First-principles data

monoclinic KSr2YBr8 (No. 10) / r2SCAN+rVV10 / electron mass (at 18° from [101]): 3.6 m_e / electron mass (at 21° from [10−1]): 8.0 m_e / electron mass (along b): 26 m_e
triclinic NbH10C4OS2Cl3 (No. 1) / r2SCAN+rVV10 / electron mass (at 3° from b): 3.6 m_e / electron mass (at 19° from the normal to the ab plane): 41 m_e
monoclinic BaZr2O5 (No. 12) / DFT (r2SCAN) / electron mass (along b): 0.80 m_e / electron mass (at 21° from the normal to the bc plane): 1.4 m_e / electron mass (at 21° from c): 2.5 m_e
tetragonal Cu2MgO4 (No. 141) / DFT (r2SCAN) / electron mass (in the ab plane): 1.0 m_e / electron mass (along c): 43 m_e
monoclinic Cs3Bi2PuTe6 (No. 12) / r2SCAN+rVV10 / electron mass (at 3° from a): 17 m_e / electron mass (along b): 26 m_e / electron mass (at 3° from the normal to the ab plane): 43 m_e
hexagonal Bi2Ge3O9 (No. 176) / DFT (r2SCAN) / electron mass (in the ab plane): 1.2 m_e / electron mass (along c): 0.46 m_e
CH5PO3N2 (P-1) / r2SCAN+rVV10 / electron mass (at 18° from a): 1.4 m_e / electron mass (at 24° from [011]): 3.2 m_e / electron mass (at 13° from [1−11]): 6.0 m_e
tetragonal BaZrSeS2 (No. 123) / r2SCAN+rVV10 / electron mass (in the ab plane): 0.31 m_e / electron mass (along c): 0.20 m_e
orthorhombic Na2N2O3·H2O (No. 57) / DFT (r2SCAN) / electron mass (along b): 5.2 m_e / electron mass (along c): 6.7 m_e / electron mass (along a): 29 m_e
monoclinic MgAl6O10 (No. 8) / DFT (r2SCAN) / electron mass (along a): 0.41 m_e / electron mass (along b): 0.42 m_e / electron mass (normal to the ab plane): 17 m_e
trigonal ZnNiPdF6 (No. 163) / r2SCAN+U / electron mass (in the ab plane): 3.6 m_e / electron mass (along c): 2.2 m_e
C7H6ClNO5 (P21) / r2SCAN+rVV10 / electron mass (along c): 4.0 m_e / electron mass (along b): 4.4 m_e / electron mass (normal to the bc plane): 9.5 m_e
triclinic Cu6OF11 (No. 1) / DFT (r2SCAN) / electron mass (at 20° from [1−11]): 3.9 m_e / electron mass (at 37° from [11−1]): 7.1 m_e / electron mass (at 20° from [1−1−1]): 14 m_e
monoclinic thallium tetrafluoroaluminate (No. 15) / DFT (r2SCAN) / electron mass (along b): 0.52 m_e / electron mass (along c): 0.69 m_e / electron mass (normal to the bc plane): 6.6 m_e
trigonal Li6HfZr2N6 (No. 162) / DFT (r2SCAN) / electron mass (in the ab plane): 0.58 m_e / electron mass (along c): 4.7 m_e
orthorhombic RbMg(NH)(NH2) (No. 62) / r2SCAN+rVV10 / electron mass (along c): 0.34 m_e / electron mass (along b): 0.39 m_e / electron mass (along a): 0.42 m_e
monoclinic Li4MnTiO6 (No. 5) / r2SCAN+U / electron mass (along [101]): 2.4 m_e / electron mass (along b): 5.3 m_e / electron mass (along [10−1]): 9.8 m_e
SrZrN2 (I-42d) / DFT (r2SCAN) / electron mass (in the ab plane): 0.62 m_e / electron mass (along c): 0.46 m_e
monoclinic Tl2CeScSe4 (No. 10) / r2SCAN+rVV10 / electron mass (along a): 0.80 m_e / electron mass (along b): 0.93 m_e / electron mass (normal to the ab plane): 25 m_e
orthorhombic Ca5TaN5 (No. 57) / DFT (r2SCAN) / electron mass (along b): 0.39 m_e / electron mass (along c): 0.41 m_e / electron mass (along a): 0.54 m_e
trigonal KPbInBr6 (No. 163) / r2SCAN+rVV10 / electron mass (in the ab plane): 2.8 m_e / electron mass (along c): 2.7 m_e
trigonal KBiHgBr6 (No. 149) / r2SCAN+rVV10 / electron mass (in the ab plane): 0.76 m_e / electron mass (along c): 0.64 m_e
orthorhombic Na5VCl8 (No. 65) / r2SCAN+U+rVV10 / electron mass (along a): 11 m_e / electron mass (along c): 12 m_e
triclinic copper(II) hexafluorozirconate (No. 2) / DFT (r2SCAN) / electron mass (along a): 10 m_e